First-principles data

| formula | case | theory | remark | reaction threshold energy from thermochemistry at 0 K [eV] |
|---|---|---|---|---|
| gas-phase ion-pair formation e⁻ + RhMe(CO)4 → Rh(CO)4⁺ + CH3⁻ + e⁻ | - | B2GP-PLYP-D3(BJ)//ωB97X-D3(BJ) | not checked against measurements | 8.90 |
| gas-phase dissociative electron attachment e⁻ + CH2NMe2 → CH3N(CH)CH3 + H⁻ | parent molecule: dimethylaminomethyl radical | CCSD(T)//ωB97X-D3(BJ) | not checked against measurements | 2.23 |
| gas-phase dissociative ionization e⁻ + PMe2(NHtBu) → PMe(NHtBu)⁺ + CH3 + 2 e⁻ | - | PBE0-D3(BJ)//ωB97X-D3(BJ) | not checked against measurements | 9.07 |
| the gas-phase dissociative electron attachment e⁻ + RuI4 → RuI3 + I⁻ | - | r²SCAN-D4//ωB97X-D3(BJ) | not checked against measurements; the double hybrid and the other functionals disagree | -1.15 |
| reaction RhH₂F(g) + e⁻ → RhHF(g) + H⁻(g) | - | ωB97M-V//ωB97X-D3(BJ) | not checked against measurements; a species has a lower, rearranged form | 1.92 |
| reaction AlHFCl(g) + e⁻ → AlHCl(g) + F⁻(g) | - | B2GP-PLYP-D3(BJ)//ωB97X-D3(BJ) | not checked against measurements | 3.33 |
| the gas-phase ion-pair formation e⁻ + InCl2(OH) → InCl(OH)⁺ + Cl⁻ + e⁻ | - | PBE0-D3(BJ)//ωB97X-D3(BJ) | not checked against measurements | 8.06 |
| CClBrI⁺ formation from gas-phase CClBr₂I (e⁻ + CClBr₂I → CClBrI⁺ + Br + 2e⁻) | - | PBE0-D3(BJ)//ωB97X-D3(BJ) | - | 9.89 |
| gas-phase ion-pair formation e⁻ + HNsBu2 → CH3CH2CH(CH3)NH⁺ (rearranged) + CH3CHCH2CH3⁻ + e⁻ | parent molecule: di-sec-butylamine | B2GP-PLYP-D3(BJ)//ωB97X-D3(BJ) | not checked against measurements | 8.29 |
| gas-phase ion-pair formation e⁻ + thd → (CH3)3CCCHC(O)C(CH3)3⁺ + O⁻ + e⁻ | parent molecule: the neutral radical of the 2,2,6,6-tetramethyl-3,5-heptanedionato ligand | r²SCAN-D4//ωB97X-D3(BJ) | not checked against measurements | 10.75 |
| the gas-phase ion-pair formation e⁻ + AlH(NCO) → AlH⁺ + NCO⁻ + e⁻ | - | CCSD(T)//ωB97X-D3(BJ) | not checked against measurements | 8.49 |
| gas-phase dissociative electron attachment e⁻ + AlMe2(NH3) → AlMe2⁻ + NH3 | - | r²SCAN-D4//ωB97X-D3(BJ) | not checked against measurements | 0.16 |
| SbO₂⁻ formation by electron attachment to gas-phase SbO₂Br with loss of a neutral bromine atom | - | CCSD(T)//ωB97X-D3(BJ) | not checked against measurements | -1.48 |
| the gas-phase dissociative ionization e⁻ + MoCl3(NCMe) → MoCl2(NCMe)⁺ (rearranged) + Cl + 2 e⁻ | NCMe: acetonitrile | B2GP-PLYP-D3(BJ)//ωB97X-D3(BJ) | not checked against measurements | 10.49 |
| the gas-phase ion-pair formation e⁻ + WO2Me2 → WO2Me⁻ + CH3⁺ + e⁻ | - | ωB97M-V//ωB97X-D3(BJ) | not checked against measurements | 11.29 |
| reaction TiF₃(NH₂)(g) + e⁻ → TiF₃⁺(g) + NH₂(g) + 2e⁻ | - | ωB97M-V//ωB97X-D3(BJ) | not checked against measurements | 12.88 |
| gas-phase dissociative electron attachment e⁻ + MgH(OMe) → MgH + OCH3⁻ | - | B2GP-PLYP-D3(BJ)//ωB97X-D3(BJ) | not checked against measurements | 2.68 |
| gas-phase dissociative ionization e⁻ + MgH(NMe2) → Mg(NMe2)⁺ + H + 2 e⁻ | - | r²SCAN-D4//ωB97X-D3(BJ) | not checked against measurements; a ground state's spin is unsure | 9.54 |
| gas-phase dissociative electron attachment e⁻ + GaMe(CF3) → GaMe + CF3⁻ | - | PBE0-D3(BJ)//ωB97X-D3(BJ) | not checked against measurements | -0.10 |
| SiClBr⁺ formation from gas-phase SiOClBr (e⁻ + SiOClBr → SiClBr⁺ + O + 2e⁻) | - | r²SCAN-D4//ωB97X-D3(BJ) | not checked against measurements | 14.77 |
| SnCl₂(OH)⁻ formation through loss of neutral OH in DEA to gaseous SnCl₂(OH)₂ | - | r²SCAN-D4//ωB97X-D3(BJ) | not checked against measurements | -0.20 |
| gas-phase dissociative electron attachment e⁻ + SnMeBr → SnMe⁻ + Br | - | CCSD(T)//ωB97X-D3(BJ) | not checked against measurements | 2.48 |
| gas-phase dissociative electron attachment e⁻ + GaEt → Ga⁻ + C2H5 | - | ωB97M-V//ωB97X-D3(BJ) | not checked against measurements; an atom's spin-orbit lowering may be too small | 2.22 |
| dissociative electron capture by ScH₂(NH₂) in the gas phase giving ScH₂ + NH₂⁻ | - | ωB97M-V//ωB97X-D3(BJ) | not checked against measurements | 3.68 |